First-principles data

We ran DFT-r2SCAN on Sc4NS [C2/m] and found that its formation energy per atom is -1.38 eV atom⁻¹. When orthorhombic Cu<sub>3</sub>Ca<sub>2</sub>O<sub>5</sub> [Cmmm] is calculated with DFT-r2SCAN, the formation energy per atom is -1.74 eV atom⁻¹. We ran DFT (LDA) on wolframite-type ScNbO4 [P2/c] (remark: doubtful: it includes the strain energy of another functional's geometry) and found that its formation energy per atom is -3.52 eV atom⁻¹. We ran r²SCAN+rVV10 on monoclinic W<sub>4</sub>CrSc [Cm] and found that its formation energy per atom is 0.20 eV atom⁻¹. When monoclinic BiTeSe<sub>4</sub> [P2/m] is calculated with DFT (LDA), the formation energy per atom is -0.05 eV atom⁻¹. We ran optPBE-vdW on a freestanding sheet of orthorhombic PuBr<sub>3</sub> [Cmcm] (1-layer) and found that its formation energy per atom is -1.88 eV atom⁻¹. When InGaAl3O8 [Cm] is calculated with r²SCAN+D4 (remark: doubtful: it includes the strain energy of another functional's geometry), the formation energy per atom is -2.61 eV atom⁻¹. When MnAgAl2 [P4/mmm] is calculated with OFR2 (remark: doubtful: it includes the strain energy of another functional's geometry), the formation energy per atom is -0.19 eV atom⁻¹.